Calculated properties

niobium phosphide (NbP) [I41md, No. 109], freestanding 0.66 nm (112) film, 6-atomic-layer slab with inequivalent surfaces, ordered F overlayer adsorbed on the Nb-terminated top at a coverage of 3.4 atoms nm⁻², current in the [1-10] direction at 300 K by DFT-r2SCAN (remark: not checked against measurements; magnetic here, unlike the bulk, perhaps spuriously; functionals differ widely on its moments; another spin state competes) => ballistic conductance per unit width at E − E_F = -0.2 eV 1.60 G₀/nm, ballistic conductance per unit width at E − E_F = -0.1 eV 1.92 G₀/nm, ballistic conductance per unit width at E − E_F = +0.1 eV 2.55 G₀/nm, ballistic conductance per unit width at E − E_F = +0.2 eV 2.69 G₀/nm
glassy SnO2, one N2 molecule, min.-energy site, 1 cell, d(center–nearest atom) = 1.36 Å in pristine glass, min. contact d(N···O) = 2.38 Å by PBE0-D3(BJ) on r2SCAN+rVV10 geometries (remark: not checked against measurements; a learned potential made the glass; bonds of the glass change; for the intact gas, which may also react with the glass) => insertion energy (from the gas phase, negative when bound) 1.42 eV
(0001) surface of β-Si3N4 terminated by NH2 (6.0 nm⁻²) and NH (6.0 nm⁻²), etch step (*N)2(*NH)SiF + HF(g) + H2O(g) → (*N)2SiF2···*NH2 + H2O(g) (HF adding across the Si-N back bond (to *NH), with H2O as the proton's relay; biaxially strained by -2%), 1.44 nm² slab model by HSE06-D3(BJ)//r2SCAN+rVV10 (remark: other bonds change too) => computed E_LUMO − E_HOMO of the reacted thin slab (surface states counted, any gas product removed) 4.26 eV, highest occupied eigenvalue of the reacted slab, referenced to the vacuum level, with no gas-phase products present -5.03 eV, E_LUMO − E_vac of the slab (after the step, any gaseous product desorbed) -0.76 eV
reaction Hf(MeCp)2N* → Hf(MeCp)2* + N* on Hf/N-terminated HfN(100) by harmonic transition-state theory on r2SCAN+rVV10//rev-vdW-DF2 (remark: the same calculation in rev-vdW-DF2 missed its lab check on barriers; the barrier may be far too high, as the path may not begin at the reactant's lowest pose) => log10 of the reverse rate coefficient in s⁻¹ per surface site at 300 °C, for unit coverages of the reacting species 8.7
pyridine adsorbed on fluorinated bixbyite Y2O3(111), with 9.3 F per nm², intact molecule, surface coverage 0.52 nm^-2 by ωB97M-V//r2SCAN+rVV10 (remark: not checked against measurements; one of several forms of this termination) => adsorption energy (negative if bound) -1.13 eV
c-boron nitride, gold at an interstitial site by r2SCAN with HSE06 band edges (remark: a lower state may be missing; a charge may not be stable; a further charge may be stable; the guest may have taken a host atom's site) => max. stable charge state q 3 e
the reaction CO2* → CO* + O* on Ru(10-15) precovered with 8.9 CO per nm², 1.35 nm² cell by harmonic transition-state theory on r2SCAN+rVV10//rev-vdW-DF2 (remark: the same calculation in rev-vdW-DF2 missed its lab check on clean surfaces' barriers; the layer rearranges into a higher form than its reference, and a lower one may exist; the search may have missed a lower arrangement of the layer) => lg(k_fwd/s⁻¹) at 200 °C 5.0, lg(k_fwd/s⁻¹) at 300 °C 6.5, lg(k_fwd/s⁻¹) at 400 °C 7.5, log10 of the reverse rate coefficient in s⁻¹ per surface site at 300 °C, for unit coverages of the reacting species 1.7
COOH* dissociating to CO* + OH* on Al/Cu-terminated η2 CuAl(001) in the b < c < a axis convention by harmonic transition-state theory on RPBE//rev-vdW-DF2 => lg(k_fwd/s⁻¹) at 200 °C 5.5, lg(k_fwd/s⁻¹) at 300 °C 6.9, lg(k_fwd/s⁻¹) at 400 °C 7.9, log10 of the reverse rate coefficient in s⁻¹ per surface site at 300 °C, for unit coverages of the reacting species 2.8
4H-silicon carbide, silicon-site scandium adjacent to a carbon vacancy defect, 4H polytype, charge -2, spin 1/2, on the hexagonal site of C and the quasi-cubic site of Si, about Cs symmetry, nucleus: Si with 4 C at 1.88 to 1.89 Å, 5.15 Å from the atom with the most spin, mean of 2 alike by DFT-HSE06 => ∫(ρ↑ − ρ↓) dV over the atom's Voronoi cell 0.021 electrons, s-orbital spin population in the atom's PAW sphere 0.004 electrons, l = 1 component of the spin population in the atom's PAW sphere 0.009 electrons, atomic d spin population ρ_d (PAW sphere) 0.003 electrons
amorphous In-Ga-Zn-O (In:Ga:Zn = 1:4:1), O atom (bonded to 2 Ga and 1 Zn; 3.25 Å from the defect) at an O vacancy (charge +2; the missing O was bonded to 3 Ga; nearest metals Ga at 1.7 Å, Ga at 2.3 Å, Ga at 2.3 Å, Ga at 3.4 Å and Ga at 3.6 Å) by LAK on r2SCAN geometries (remark: such values missed their lab check; a learned potential made the glass) => C_Q (e²qQ/h) of ¹⁷O -4.67 MHz
the reaction HCOOH* + Cl* → HCOO* + HCl* on Rh(211) precovered with 5.6 Cl per nm², 1.07 nm² cell by harmonic transition-state theory on optB88-vdW//rev-vdW-DF2 (remark: the same calculation in rev-vdW-DF2 missed its lab check on clean surfaces' barriers; the saddle has no imaginary mode on a rigid slab) => log10 of the forward rate constant in s⁻¹ at 200 °C, per site at unit coverages 7.8, log10 of the forward rate constant in s⁻¹ at 300 °C, per site at unit coverages 8.5, log10 of the forward rate constant in s⁻¹ at 400 °C, per site at unit coverages 9.0, log10 of the reverse rate coefficient in s⁻¹ per surface site at 300 °C, for unit coverages of the reacting species 11.4
MgZnO2:Ge (space group Pmc2₁) with Ge substituting 12.5% of Mg, [Ge_Mg] = 2.6×10²¹ cm⁻³, ordered alloy supercell, periodic charge-neutral doping, pristine r2SCAN lattice constants, SOC not included by DFT-r2SCAN (remark: not checked against measurements; the host is distorted throughout the cell; one dopant per cell can't show mixed charge states) => number of free carriers per dopant atom in the host bands 0.00
baddeleyite-type hafnium oxide, hafnium-site scandium adjacent to an oxygen vacancy defect, charge 0, spin 1/2, on the O site with 3 Hf at a mean 2.08 Å, about C1 symmetry, nucleus: Hf with 6 O at 2.04 to 2.22 Å, 3.43 Å from the atom with the most spin by DD-PBE0 on HSE06 geometries => ∫(ρ↑ − ρ↓) dV over the atom's Voronoi cell 0.208 electrons
gaseous WEtCl5, name: pentachloro(ethyl)tungsten by binary-encounter-Bethe (BEB) theory on G0W0 levels//ωB97X-D3(BJ) (remark: not checked against measurements) => total electron impact ionisation cross-section at 12 eV 0.698 Å², total electron impact ionisation cross-section at 15 eV 4.16 Å², total electron impact ionisation cross-section at 20 eV 11.2 Å², total electron impact ionisation cross-section at 30 eV 20.5 Å², total electron impact ionisation cross-section at 50 eV 27.4 Å², total electron impact ionisation cross-section at 70 eV 28.5 Å²
clean Ta(110) surface, adsorbed product of the step SiH2Cl* → SiH2* + Cl* (earlier: SiH2Cl2 dissociates at its bond to Cl), surface coverage 0.81 nm⁻² by r2SCAN on r2SCAN+rVV10 geometries (remark: the product may have lower forms) => work function Φ of the adsorbate/substrate system 4.60 eV
rutile TiO2 [P42/mnm], Tc on Ti's site, charge -2, spin 3/2, about Cs symmetry, nucleus: Tc with 6 O at 1.97 to 2.06 Å, part of the defect and with the most spin by DFT-HSE06 (remark: transition-metal guests' couplings missed their lab check; this charge is never the stable one; the orbital term is left out, and may be large) => ⁹⁹Tc principal hyperfine coupling constant of smallest magnitude -163 MHz, intermediate-magnitude principal value of the ⁹⁹Tc hyperfine tensor -282 MHz, ⁹⁹Tc principal hyperfine coupling constant of largest magnitude -288 MHz, ⁹⁹Tc isotropic HFCC from core polarisation alone -54.1 MHz
clean Ir(111) surface, band of the in-plane vibration of H bonded to three Ir (the highest in wavenumber of 3 such; 2 modes per cell) at the reacting site after the step SiH3* → SiH2* + H* (earlier: SiH4 dissociates at its bond to H), A_cell = 1.0 nm² by DFT-PBEsol (remark: such values missed their lab check in r2SCAN+rVV10; one H had left the Si atom beforehand, which the equation doesn't show; the product may have lower forms) => intensity-weighted average harmonic wavenumber 634 cm^-1
O₂Si≡Si• centre near the SiO2/Si(111) interface, 1.4 Å into the amorphous SiO2 from interface 1, total charge 0, reaction: Si-H + HF → Si-F + H2 by DFT-r2SCAN (remark: one path at one site in one model; the products have a lower arrangement; not checked against measurements) => ΔE of the final state (reference: passivated site alone at q = 0 and free HF) -1.11 eV
2H-aluminum nitride, aluminum-site beryllium adjacent to aluminum-site titanium, charge -1, spin 1/2, about Cs symmetry, nucleus: N with 1 Be at 1.83 Å, 2 Al at 1.85 Å and 1 Ti at 1.91 Å, 1.91 Å from the atom with the most spin by r2SCAN on HSE06 geometries (remark: in a test radical the isotropic part was over 25% off the all-electron value) => ¹⁴N isotropic hyperfine coupling constant -3.65 MHz, nitrogen-14 anisotropic hyperfine parameter (A∥ − a)/2 0.15 MHz
clean W(110) surface, band of the bend of CH bonded to two C and W (mixed with the C-C stretch of CH bonded to two C and W; the 4th highest in wavenumber of 7 such; 2 modes per cell) at the reacting site after the step aniline → NHPh* + H* (aniline dissociates at a bond to H), A_cell = 1.1 nm² by rev-vdW-DF2 (remark: not checked against measurements; the product may have lower forms) => IR intensity per cell with the field normal to the surface 0.6 km/mol
α-cristobalite SiO2(101) with 4.9 single silanols per nm², band of the O-H stretch of weakly hydrogen-bonded OH bonded to Si (the lower in wavenumber of 2 such; one mode per cell) at the reacting site before the step O-H* + Hf(MeCp)2Me(OMe) → O-Hf(MeCp)2Me* + MeOH, 1.6 nm² cell by rev-vdW-DF2 (remark: not checked against measurements) => IR intensity per cell with the field normal to the surface 15 km/mol
aqueous reaction with reactants H2O2 and SiH3(OH) and products H2O and SiH2(OH)2, undissociated solutes at 1 mol L⁻¹ in pure water, no explicit solvent molecules by LC-ωPBE-D3(BJ)/SMD//B3LYP-D4 (remark: checked against only a few measurements) => free-energy change ΔG from reactants to products at 25 °C -441.7 kJ/mol
gas-phase ligand exchange Mo((CH3)3CN)2(N(CH3)2)2 + AlH3 → MoH((CH3)3CN)2(N(CH3)2) + AlH2(N(CH3)2) by PW6B95-D3(BJ)//ωB97X-D3(BJ) (ωB97X-V for some structures) (remark: not checked against measurements) => relative enthalpy ΔH of the singlet TS in step 2 of 2 at 298 K (separated reactants as zero) -119.1 kJ/mol
heavily magnesium-doped BAs (F-43m, 1.1×10²¹ dopant atoms/cm³ on 3.12% of the boron sites), neutral dopants on a regular lattice, r2SCAN cell of the dopant-free crystal, SOC off by LAK on r2SCAN geometries (remark: not checked against measurements) => E_v(doped) − E_v(undoped) for the lowest sublevel of the split edge -0.901 eV, spectral weight of the lowest sublevel of the split valence band edge 18 %, doping-induced shift of the second-lowest VBM-derived level 0.271 eV, spectral weight (SW) of the second lowest of the levels split from the top of the valence band 79 %